## ZrGeO$_4$(101) surface (I4$_1$/a, #88), top layer O, then Ge, O and O, from the bulk band edges
HSE06 hybrid DFT results
ionisation energy: 9.04 eV

## CaAgPO$_4$(001) surface (Cmcm, #63), top layer half a layer of Ca, then O, from the bulk band edges
HSE06 hybrid DFT results
ionisation energy: 5.27 eV

## RbCrO$_3$Cl(10$\bar{1}$) surface (P2$_1$/c, #14), top layer Cl, then half a layer of O and CrO, from the bulk band edges
HSE06 hybrid DFT results
ionisation energy: 8.75 eV

## Tl$_2$Te$_3$(001) surface (C2/c, #15), top layer Te, then Tl, from the bulk band edges
r²SCAN+rVV10 results
ionisation energy: 4.53 eV